Simulation summary

## CdBe4S5 (I-4m2)
DFT-LDA results
hole mass (harmonic mean over directions): 0.591 m_e

## Ta2BaO6 (Pbam)
DFT (r2SCAN) results
hole mass (harmonic mean over directions): 1.839 m_e

## CdZnBe2S4 (Pm)
DFT-LDA results
remark: doubtful
hole mass (harmonic mean over directions): 0.830 m_e

## NaKRbP (F-43m)
SCAN+rVV10 results
hole mass (harmonic mean over directions): 0.539 m_e

## Zn5STe4 (Imm2)
DFT (PBEsol) results
hole mass (harmonic mean over directions): 0.358 m_e
shear modulus (Hill average): 25.69 GPa
Young's modulus (Hill average): 66.50 GPa
Poisson's ratio (Hill average): 0.294
longitudinal speed of sound in a polycrystal: 3.982 km/s

## ZnBa2O3 (Pnma)
r²SCAN+D3(BJ)-ATM results
remark: doubtful
hole mass (harmonic mean over directions): 1.530 m_e

## Cs2TaSBr5 (I4mm)
DFT (r2SCAN) results
remark: doubtful
hole mass (harmonic mean over directions): 1.557 m_e

## Cs2Ca2AsSb (P4mm)
DFT (r2SCAN) results
remark: doubtful: two programs disagree under PBEsol
hole mass (harmonic mean over directions): 3.340 m_e

## Be2Na2AsP (Imma)
DFT (r2SCAN) results
hole mass (harmonic mean over directions): 0.349 m_e
highest zone-centre vibration of the computed cell: 576.7 cm⁻¹
energy of mixing from NaBeP and NaBeAs in the P4/nmm structure: 0.999 meV/atom

## CdMgO2 (Pmmn)
MVS results
hole mass (harmonic mean over directions): 1.297 m_e

## Ag4NaBr5 (I4/mmm)
EV93 results
hole mass (harmonic mean over directions): 0.773 m_e

## SnBaNaK (F-43m)
AM05 results
hole mass (harmonic mean over directions): 0.469 m_e